Formula & Symmetry & Theory & Small-sphere absorption in water over the 400–700 nm range [μm²/μm³] & Small-sphere absorption in water over the 700–1350 nm range [μm²/μm³] \\
\hline
CrFeIr6 & P4/mmm & DFT (r2SCAN) & 7.6 & 2.7 \\
La3Ni2Si7 & Cmmm & DFT (r2SCAN) & 14 & 4.2 \\
Zr3PdPt2In2Ga & Amm2 & DFT (r2SCAN) & 12 & 3.8 \\
ScPt4Al3 & R-3m & DFT (r2SCAN) & 22 & 3.9 \\